- alpha-quartz SiO2, Ir_{Si} defect, charge +2, spin 1/2, about C2 symmetry, nucleus: Ir with 4 O at 1.77 to 1.80 Å, part of the defect and with the most spin: DD-PBE0 on HSE06 geometries (remark: transition-metal guests' couplings missed their lab check; the orbital term is left out, and may be large; the isotropic part lacks core polarization) axial ¹⁹³Ir hyperfine coupling b (A∥ = a + 2b) -16.3 MHz